First-principles data

Task: estimate the DFT-PBE result for HfZr2TiO8 (I-42m, No. 121) (remark: doubtful: it includes the strain energy of another functional's geometry).
Answer: energy of mixing from Zr3TiO8 and Hf3TiO8 in the I-42m structure -1.272 meV/atom

Task: estimate the DFT-PBE result for Hf2ZrTiO8 (I-4, No. 82).
Answer: energy of mixing from Zr3TiO8 and Hf3TiO8 in the I-42m structure 1.353 meV/atom